Computed values

Compound	Symmetry	System	Theory	Remark	Franck–Condon energy EFC in final charge state +3, from the ground-state geometry of initial charge state +2 [eV]	Mean number of phonons emitted (Huang–Rhys factor) on relaxing in charge state +3 from the charge +2 geometry	Effective phonon energy ħΩ in charge state +3, along the +3/+2 configuration coordinate [meV]	Franck–Condon energy EFC in final charge state +2, from the ground-state geometry of initial charge state +3 [eV]	Mean number of phonons emitted (Huang–Rhys factor) on relaxing in charge state +2 from the charge +3 geometry	Effective phonon energy ħΩ in charge state +2, along the +3/+2 configuration coordinate [meV]
InGaZnO4	P2/m	Se on O's site, with its cations ordered, on the O site with 2 Ga + 2 Zn neighbours at a mean 2.03 Å, net spin 1 μB at charge +3 and 0 μB at charge +2, in a metastable form at charge +3	HISS	one charge is never the lowest (negative U); such values missed their lab check	0.99	45	18	1.47	66	19